Computed values

amorphous SiO2 with 4.1 OH per nm², reaction O-H* + NiCp2 → O-Ni(C5H5)* + CpH (NiCp2 = bis(cyclopentadienyl)nickel), 1.45 nm² cell, gas at 10 Pa | transition-state theory on rev-vdW-DF2//r2SCAN+rVV10 (remark: this method missed its lab check on sticking probabilities; its electronic state is in doubt; one patch of a glass that a learned potential made; the adsorbed and transition states count from slightly different forms of the surface; the reference surface relaxed to a lower form; the slab has a lower form) | log10 of net reaction events per site per second at 150 °C, disregarding competing reactions -2.8 | log10 of net reaction events per site per second at 250 °C, disregarding competing reactions -2.2 | log10 of net reaction events per site per second at 350 °C, disregarding competing reactions -1.8 | log10 of net reaction events per site per second at 450 °C, disregarding competing reactions -1.5
β-Si3N4(0001) terminated with 6.0 Cl/nm² and 6.0 NH/nm², reaction Ru(dmbd)(CO)3 → Ru(dmbd)(CO)2* + CO (Ru(dmbd)(CO)3 = tricarbonyl(2,3-dimethylbutadiene)ruthenium), 1.50 nm² cell | r2SCAN+rVV10 (remark: not checked against measurements) | ΔE, separated reactants → adsorbed products 1.06 eV | overall energy change of reaction from isolated reactants to isolated products 1.20 eV | E_des of the gaseous product 0.14 eV
chlorinated m-HfO2(-111) (2.3 terminal Cl/nm², 6.9 bridging Cl/nm²), reaction Cl* + HfCp(NMe2)3 → NMe2* + Hf(C5H5)Cl(NMe2)2 (HfCp(NMe2)3 = (cyclopentadienyl)tris(dimethylamido)hafnium), 1.31 nm² cell, gas at 10 Pa | transition-state theory on r2SCAN+rVV10 (remark: this method missed its lab check on sticking probabilities; includes the strain of a crowded layer) | Arrhenius activation energy of the reaction from the adsorbed state at 250 °C 1.94 eV | log10(ν / s⁻¹) of the reaction out of the adsorbed state at 250 °C 10.9 | log10[k(250 °C)/s⁻¹] for the adsorbed precursor state reacting -7.7 | log10 of the back-reaction rate constant in s⁻¹ at 250 °C -6.5 | log10 of the reactive sticking coefficient at 250 °C -20.6
W(110) with a (2×1) overlayer of 0.5 ML O in threefold hollow sites, reaction [C4H9S]* + HfCl4 → Cl* + [C4H9S]HfCl3 at a full inhibitor layer of butanethiol (bound by BuSH → C4H9S* + ½ H2; 5.3 per nm²), 1.70 nm² cell, gas at 10 Pa | transition-state theory on rev-vdW-DF2//r2SCAN+rVV10 (remark: not checked against measurements; from a constrained structure, not a true saddle; the final products' energy is unknown; with estimated vibrations) | log10 of net reaction events per site per second at 150 °C, disregarding competing reactions -49.6 | log10 of net reaction events per site per second at 250 °C, disregarding competing reactions -40.2 | log10 of net reaction events per site per second at 350 °C, disregarding competing reactions -33.8
Si0.5Ge0.5(100) with Si-OH and Ge-H on every dimer, zigzagging between the two sides of the row, reaction O-[C3H9Si]* + Ru(EtCp)2 → O-Ru(EtCp)* + [C3H9Si]EtCp (Ru(EtCp)2 = bis(ethylcyclopentadienyl)ruthenium) at a full inhibitor layer of (dimethylamino)trimethylsilane (bound by SiMe3(NMe2) + H* → SiC3H9* + C2H7N; 3.3 per nm²), 1.22 nm² cell, gas at 10 Pa | transition-state theory on rev-vdW-DF2//r2SCAN+rVV10 (remark: not checked against measurements; from a constrained structure, not a true saddle; one random arrangement of the alloy; the final products' energy is unknown; with estimated vibrations) | log10 of net reaction events per site per second at 150 °C, disregarding competing reactions -74.5 | log10 of net reaction events per site per second at 250 °C, disregarding competing reactions -60.4 | log10 of net reaction events per site per second at 350 °C, disregarding competing reactions -50.8
bare TaN(100), cubic phase, distorted, reaction MoO2(acac)2 → C10H13MoO6* + H* (by C-H scission, with the H going to the surface's N; MoO2(acac)2 = bis(acetylacetonato)dioxomolybdenum), 1.54 nm² cell | r2SCAN+rVV10 (remark: other bonds change too; the ideal slab's distortion is peculiar to this cell) | d_H-N (new bond, product state) 1.02 Å
clean Cu(111) surface, reaction Ru(dmpd)2 → Ru(dmpd)* + dmpd* (Ru(dmpd)2 = bis(2,4-dimethylpentadienyl)ruthenium), 1.48 nm² cell | rev-vdW-DF2//r2SCAN+rVV10 (remark: not checked against measurements) | ΔE, separated reactants → adsorbed products -0.62 eV
clean Ru(0001) surface, reaction CoCp2 → Co(C5H5)* + C5H5* (CoCp2 = bis(cyclopentadienyl)cobalt) at a full inhibitor layer of acetic acid (bound by AcOH → C2H3O2* + ½ H2; 7.6 per nm²), 1.57 nm² cell, gas at 10 Pa | transition-state theory on rev-vdW-DF2//r2SCAN+rVV10 (remark: not checked against measurements; an inhibitor lifts off the surface, over an unknown barrier; from a constrained structure, not a true saddle; includes a rearrangement of the surface; the final products' energy is unknown; the inhibitors move aside, over an unknown barrier; with estimated vibrations) | log10 of net reaction events per site per second at 150 °C, disregarding competing reactions -55.2 | log10 of net reaction events per site per second at 250 °C, disregarding competing reactions -44.9 | log10 of net reaction events per site per second at 350 °C, disregarding competing reactions -37.9
amorphous Al2O3 with 7.2 OH/nm², reaction O-H* + InCp → O-In* + CpH (InCp = (cyclopentadienyl)indium) at a full inhibitor layer of (dimethylamino)trimethylsilane (bound by SiMe3(NMe2) + H* → SiC3H9* + C2H7N; 2.7 per nm²), less one molecule per cell,, 1.11 nm² cell, gas at 10 Pa | transition-state theory on r2SCAN+rVV10 (remark: not checked against measurements; one patch of a glass that a learned potential made; the slab has a lower form; with estimated vibrations) | Arrhenius activation energy of the reaction from the adsorbed state at 250 °C 0.72 eV | log10(ν / s⁻¹) of the reaction out of the adsorbed state at 250 °C 12.4 | log10[k(250 °C)/s⁻¹] for the adsorbed precursor state reacting 5.5 | log10 of the back-reaction rate constant in s⁻¹ at 250 °C 2.7 | Arrhenius activation energy for product desorption into the gas phase at 250 °C 0.49 eV | log10 of the prefactor of desorption of the gaseous product in s⁻¹ at 250 °C 16.3
clean Pt(111) surface, reaction Hf(NMe2)4 → C8H23HfN4* + H* (by C-H scission; Hf(NMe2)4 = tetrakis(dimethylamido)hafnium) at a full inhibitor layer of butylphosphonic acid (bound by BuPO3H2 → PC4H10O3* + ½ H2; 4.8 per nm²), less one molecule per cell,, 1.67 nm² cell | r2SCAN+rVV10 (remark: the reference layer relaxed to a lower form) | QTAIM charge of the reacting C atom at the transition state 0.47 e | QTAIM charge of the reacting H atom at the transition state 0.00 e
bare TiN(100) surface, reaction MoCl5 → MoCl4* + Cl* at a full inhibitor layer of iodoethane (bound by EtI → C2H5* + I*; 1.7 per nm²), less one molecule per cell,, 1.78 nm² cell, gas at 10 Pa | transition-state theory on rev-vdW-DF2//r2SCAN+rVV10 (remark: not checked against measurements; an unconfirmed saddle; its electronic state is in doubt; the inhibitors move aside, over an unknown barrier; the product can fall back, so it assumes a further step that takes 1 s; with estimated vibrations) | log10 of net reaction events per site per second at 250 °C, disregarding competing reactions 1.8 | log10 of net reaction events per site per second at 400 °C, disregarding competing reactions 1.5 | log10 of net reaction events per site per second at 550 °C, disregarding competing reactions 1.4
native oxide of tungsten, modeled as amorphous WO3 with 4.1 OH per nm², reaction MoCl5 → MoCl4* + Cl* at a full inhibitor layer of ethanol (bound by EtOH + OH* → C2H5O* + H2O; 3.4 per nm²), less one molecule per cell,, 1.46 nm² cell, gas at 10 Pa | transition-state theory on r2SCAN+rVV10 (remark: not checked against measurements; a lower path may exist; one patch of a glass that a learned potential made; the top may be a constrained point on the way into the layer; with estimated vibrations) | log10(ν / s⁻¹) of the reaction out of the adsorbed state at 400 °C 12.8 | log10[k(400 °C)/s⁻¹] for the adsorbed precursor state reacting 9.7
disordered RuO2/Ru(0001) with 3.8 OH nm⁻², a stand-in for ruthenium's native oxide, bis(ethylcyclopentadienyl)ruthenium adsorbed, 1.57 nm² cell | transition-state theory on optB88-vdW//r2SCAN+rVV10 (remark: not checked against measurements; its electronic state is in doubt; one patch of a glass that a learned potential made) | activation energy for molecular desorption from the Arrhenius equation at 250 °C 1.20 eV | decadic logarithm of the molecular desorption rate constant in s⁻¹ at 150 °C 3.1 | decadic logarithm of the molecular desorption rate constant in s⁻¹ at 250 °C 5.8 | decadic logarithm of the molecular desorption rate constant in s⁻¹ at 350 °C 7.7 | decadic logarithm of the molecular desorption rate constant in s⁻¹ at 450 °C 9.0
AlN(0001), with NH2 on three in four of the top Al atoms and NH3 on the rest, carrying the product of Mo(MeCp)(CO)2(NO) → Mo(MeCp)(CO)(NO)* + CO, H2 adsorbed, 1.00 nm² cell | r2SCAN+rVV10 (remark: the polar slab has an unscreened field) | closest approach of the molecule's H to any surface O atom 2.86 Å | total Bader charge of the adsorbed molecule 0.00 e
bare Ir(111), reaction [C4H9S]* + HfCl4 → Cl* + [C4H9S]HfCl3 at a full inhibitor layer of butanethiol (bound by BuSH → C4H9S* + ½ H2; 5.7 per nm²), 1.59 nm² cell, gas at 10 Pa | transition-state theory on r2SCAN+rVV10 (remark: not checked against measurements; from a constrained structure, not a true saddle; the top may be a constrained point on the way into the layer; with estimated vibrations) | Arrhenius activation energy of the reaction from the adsorbed state at 250 °C 2.69 eV | log10(ν / s⁻¹) of the reaction out of the adsorbed state at 250 °C 12.7 | log10[k(250 °C)/s⁻¹] for the adsorbed precursor state reacting -13.2 | log10 of the back-reaction rate constant in s⁻¹ at 250 °C -5.2 | log10 of the reactive sticking coefficient at 250 °C -27.9
bare Co(0001), bis(tert-butylimido)bis(dimethylamido)molybdenum adsorbed, 1.47 nm² cell | rev-vdW-DF2//r2SCAN+rVV10 (remark: this method missed its lab check on desorption) | molecular adsorption energy (negative if bound) -2.19 eV
hydroxylated wurtzite ZnO(0001), with 5.6 bridging OH per nm², tetrakis(dimethylamido)hafnium adsorbed on a full inhibitor layer of butanethiol (bound by BuSH + OH* → C4H9S* + H2O; 5.5 per nm²), 1.44 nm² cell | transition-state theory on optB88-vdW//r2SCAN+rVV10 (remark: not checked against measurements; the polar slab has an unscreened field; with estimated vibrations) | decadic logarithm of the molecular desorption rate constant in s⁻¹ at 150 °C 11.4 | decadic logarithm of the molecular desorption rate constant in s⁻¹ at 250 °C 12.9
clean Mo(110) surface, reaction C4H10N* + H2 → BuNH2 + H* at a full inhibitor layer of butylamine (bound by BuNH2 → C4H10N* + ½ H2; 5.9 per nm²), 1.54 nm² cell | optB88-vdW//r2SCAN+rVV10 (remark: r2SCAN+rVV10 missed its lab check on layers' densities and losses) | ΔE, separated reactants → adsorbed products -0.18 eV | overall energy change of reaction from isolated reactants to isolated products 1.13 eV | E_des of the gaseous product 1.31 eV
NiSi(010) (bare, space group Pnma, shortest axis b), reaction MoO2Cl2 → MoOCl2* + O* at a full inhibitor layer of aniline (bound by aniline → C6H6N* + H*; 2.7 per nm²), 1.13 nm² cell | rev-vdW-DF2//r2SCAN+rVV10 (remark: not checked against measurements; the slab has a lower form) | transition-state level, with the zero of energy at the separated reactants -1.44 eV | activation energy Ea referenced to the adsorbed state 1.06 eV | inhibitor-induced shift in transition-state energy (inhibited minus uninhibited surface, each at its best site) 0.20 eV | ΔE, separated reactants → adsorbed products -1.83 eV
hydroxylated hexagonal La2O3(0001), with 10.0 OH per nm², reaction O-H* + MoO2Cl2 → O-MoOCl2(OH)*, 1.20 nm² cell | HSE06-D3(BJ)//r2SCAN+rVV10 (remark: not checked against measurements; other bonds change too; the slab has a lower form; the surface has many forms, and lower ones may exist) | ΔE, separated reactants → adsorbed products -2.50 eV
bare TiN(100) against amorphous SiO2 terminated by 4.1 OH per nm², initial uptake of bis(N,N'-diisopropylacetamidinato)cobalt with no inhibitor, precursor at 10 Pa | transition-state theory on rev-vdW-DF2//r2SCAN+rVV10 (no better than guessing on published processes) (remark: this method missed its lab check on sticking probabilities; first steps on ideal surfaces, not a film's selectivity; one patch of a glass that a learned potential made; the slab has a lower form; this approach missed its lab check on selectivity; uptake on SiO2 is rough; uptake on TiN(100) may be too high) | log₁₀ of the uptake-rate ratio of TiN(100) to SiO2 at 150 °C 3.9 | log₁₀ of the uptake-rate ratio of TiN(100) to SiO2 at 250 °C 5.4
clean (111) face of CoSi2 exposing a Si-Co-Si triple layer, reaction Ru(tmm)(CO)3 → Ru(tmm)(CO)2* + CO* (Ru(tmm)(CO)3 = tricarbonyl(trimethylenemethane)ruthenium) at a full inhibitor layer of (dimethylamino)trimethylsilane (bound by SiMe3(NMe2) → SiC5H14N* + H*; 2.7 per nm²), less one molecule per cell,, 1.10 nm² cell, gas at 10 Pa | transition-state theory on rev-vdW-DF2//r2SCAN+rVV10 (remark: not checked against measurements; from a constrained structure, not a true saddle; the top may be a constrained point on the way into the layer; with estimated vibrations) | Arrhenius activation energy of the reaction from the adsorbed state at 250 °C 1.34 eV | log10[k(250 °C)/s⁻¹] for the adsorbed precursor state reacting -0.9 | log10 of the back-reaction rate constant in s⁻¹ at 250 °C -6.8 | log10 of the reactive sticking coefficient at 250 °C -13.3
amorphous InGaZnO4 with 6.9 OH/nm², reaction Ru(dmbd)(CO)3 → Ru(dmbd)(CO)2* + CO (Ru(dmbd)(CO)3 = tricarbonyl(2,3-dimethylbutadiene)ruthenium), 1.16 nm² cell, gas at 10 Pa | transition-state theory on r2SCAN+rVV10 (remark: not checked against measurements; one patch of a glass that a learned potential made; the slab has a lower form) | Arrhenius activation energy for product desorption into the gas phase at 250 °C 0.25 eV | log10 of the prefactor of desorption of the gaseous product in s⁻¹ at 250 °C 14.8 | log10[k_des(product) (s⁻¹)] at 250 °C 12.4
bare C54-TiSi2(001), reaction C5H13O2Si* + H2O → C5H14O2Si + OH* at a full inhibitor layer of trimethoxy(propyl)silane (bound by Si(nPr)(OMe)3 → SiC5H13O2* + CH3O*; 1.3 per nm²), 1.57 nm² cell, gas at 10 Pa | transition-state theory on r2SCAN+rVV10 (remark: this method missed its lab check on layers' densities and losses; the slab has a lower form) | log10[k_des(product) (s⁻¹)] at 250 °C 7.2 | log10 of the reactive sticking coefficient at 250 °C -1.5
Si(100)-(2×1), with one NH2 and one H on each dimer, and every NH2 on the same side of the row, reaction N-H* + Ru(EtCp)2 → N-Ru(EtCp)* + EtCpH (Ru(EtCp)2 = bis(ethylcyclopentadienyl)ruthenium) at a full inhibitor layer of butanethiol (bound by BuSH + NH2* → C4H9S* + NH3; 3.4 per nm²), less one molecule per cell,, 1.18 nm² cell | rev-vdW-DF2//r2SCAN+rVV10 (remark: not checked against measurements; crowded by its periodic images) | activation energy Ea referenced to the adsorbed state 3.29 eV
bare NiAl(110), reaction Hf(NEtMe)4 → C12H31HfN4* + H* (by C-H scission; Hf(NEtMe)4 = tetrakis(ethylmethylamido)hafnium), 0.92 nm² cell, gas at 10 Pa | transition-state theory on rev-vdW-DF2//r2SCAN+rVV10 (remark: this method missed its lab check on sticking probabilities; crowded by its periodic images; with estimated vibrations) | Arrhenius activation energy of the reaction from the adsorbed state at 250 °C 0.70 eV | log10[k(250 °C)/s⁻¹] for the adsorbed precursor state reacting 6.6 | log10 of the back-reaction rate constant in s⁻¹ at 250 °C 10.5 | log10 of the reactive sticking coefficient at 250 °C 0.0
(0001) surface of wurtzite CoO bearing 5.7 bridging OH groups per square nanometre, representing cobalt native oxide, reaction O-H* + Hf(NO3)4 → O-Hf(NO3)3* + HNO3, 1.40 nm² cell, gas at 10 Pa | transition-state theory on r2SCAN+rVV10 (remark: this method missed its lab check on sticking probabilities; a lower path may exist; includes a rearrangement of the surface; the adsorbed molecule has a nearly broken bond; with estimated vibrations) | log10(ν / s⁻¹) of the reaction out of the adsorbed state at 250 °C 11.2 | log10[k(250 °C)/s⁻¹] for the adsorbed precursor state reacting -0.9